{"formula": "reaction [CoCl2]2(g) + 8 SiHCl3(g) → Co2Si(s) + 7 SiCl4(g) + 4 H2(g)", "xc": "ωB97M(2) with measured sublimation enthalpies and rev-vdW-DF2's formation energy of the solid", "remark": "the same calculation in ωB97M-V missed its lab check", "reaction enthalpy at 298 K [eV]": -4.68}
{"formula": "NbC", "sg": "Fm-3m, cubic", "case": "In_Nb", "xc": "PBEsol on r2SCAN geometries", "remark": "not checked against measurements; the ideal crystal is unstable in this method", "solution energy (against bulk In and bulk Nb) [eV]": 5.16}
{"formula": "interstitial O near the interface of amorphous HfO2 on amorphous InGaZn4O7", "case": "0.3 Å into the amorphous HfO2 from interface 2, bonded to 1 O at charge +2, bonded to 1 Hf + 1 In + 1 Zn at charge -2", "xc": "HSE06", "remark": "one site in one model; includes a wider rearrangement of the stack; the defect moves or rebonds away from this site; not converged with the cell's size; this method missed its lab check; includes rebonding", "mass-weighted displacement ΔQ between the charge states (0/-2) [amu^½ Å]": 12.2}
{"formula": "single Si adatom on α-quartz SiO2(0001) with 9.7 geminal silanols per nm²", "xc": "transition-state theory on PBEsol with r2SCAN+rVV10's prefactor", "remark": "the same calculation in r2SCAN+rVV10 missed its lab check on barriers; the adatom is only metastable, as it can react with the surface", "rate per path of hopping in the easiest direction (25 °C) [s⁻¹]": 2.6, "rate per path of hopping in the easiest direction (100 °C) [s⁻¹]": 1000, "rate per path of hopping in the easiest direction (250 °C) [s⁻¹]": 950000, "rate per path of hopping in the easiest direction (400 °C) [s⁻¹]": 4.2e+07}
{"formula": "single Nb adatom on a free monolayer of MoS2, with one top S in 16 missing", "case": "adsorbed without reacting with the surface", "xc": "PBEsol", "remark": "the same calculation in r2SCAN+rVV10 missed its lab check; the program warned about an electronic state", "binding energy against the free atom (positive if bound) [eV]": 6.18}
{"formula": "amorphous 1:1:2 indium-gallium-zinc oxide", "case": "O atom (bonded to 1 Ga and 3 Zn; 3.73 Å from the defect) at an O vacancy with one H 4.8 Å away (charge -1; as H on metal; the missing O was bonded to 1 In and 2 Zn; the metals nearest to the vacant site are In at 1.4 Å, Zn at 2.0 Å, Zn at 2.5 Å, Zn at 3.1 Å and Zn at 3.3 Å)", "xc": "HSE06 on r2SCAN geometries", "remark": "such values missed their lab check; a learned potential made the glass; metals trap two of the electrons, and in HSE06 such forms are almost never as stable as charge +1", "quadrupole coupling C_Q of ¹⁷O [MHz]": -2.43}
{"formula": "elementary step Al(CH3)3I* → Al(CH3)3* + I* on the Al termination of Al3Ta(110) at 8.6 nm⁻² C precoverage", "case": "simulation cell of 1.4 nm² in the surface plane", "xc": "optB88-vdW//rev-vdW-DF2", "remark": "the same calculation in rev-vdW-DF2 missed its lab check on clean surfaces' barriers; the surface itself rearranges; the layer rearranges into a lower form than its reference; an adsorbate has partly split; the layer has a lower arrangement that the search missed; counts from the reactant's rearranged layer; may include a further rebuilding of the surface; the saddle is mainly another motion than the bond's breaking", "activation barrier from the adsorbed reactant [eV]": 0.21}
{"formula": "sinoite (Si2ON2)", "case": "Bi_Si", "xc": "HSE06", "remark": "spin-orbit coupling matters here, and is left out; the host's gap may be too narrow; this method missed its lab check", "transition level below conduction band (-3/-4) [eV]": 0.70}